Computed values

We ran PBEsol+D3(BJ) on a sheet of SnCuO2 (P4mm) (4 layers) (remark: doubtful) and found that its workfunction is 5.02 eV. We ran PBEsol on the (110) surface of Mo₃W (P4/mmm) (film 4.4 angstroms in thickness) and found that its workfunction is 4.54 eV.